Calculated properties

At the r2SCAN+U+rVV10 level, Cs4VCl6 in P4/mnc shows a magnetic moment of 0.3 μB/atom. At the r2SCAN+U level, O16 P4 Sb3 V1 in No. 6 shows a magnetic moment of 0.1 μB/atom. At the r2SCAN+U level, Ba3 Cr1 O9 Sn2 in No. 12 shows a magnetic moment of 0.0 μB/atom. At the r2SCAN+U level, Cr2 Li5 O8 in No. 2 shows a magnetic moment of 0.1 μB/atom. According to r2SCAN meta-GGA, NiRh3Ir3 in P63/m has a magnetic moment of 0.3 μB/atom. At the r2SCAN meta-GGA level, As2 Mn3 Ni3 P1 in No. 189 shows a magnetic moment of 0.0 μB/atom. According to r2SCAN+U+rVV10, tolbachite (CuCl2) has a magnetic moment of 0.0 μB/atom. According to r2SCAN+U+rVV10, Br4 Cd1 Cu1 in No. 14 has a magnetic moment of 0.0 μB/atom.